First-principles data

[vdW-DF-C09] Mo6IrPt (Pm-3): DOS within ~0.4 eV of E_F = 1.103 states/eV per atom
[r²SCAN] ScZnAlO4 (R3m), uniaxially strained by +2.4% along [0001], zero transverse strain: elastic strain energy = 5.728 meV per atom, axial stress under uniaxial loading (tensile positive) = 7.277 GPa
[r2SCAN+D3(BJ)-ATM] CsNaPdH2 (I4mm), +0.75% biaxial strain in the (001) plane: lowest optical-branch frequency at the BZ center (negative for an imaginary mode) = -32.63 cm^-1
[PBEsol+U+SOC] Cu2CaSiSe4 (I-42m): theoretical smallest direct gap = 1.784 eV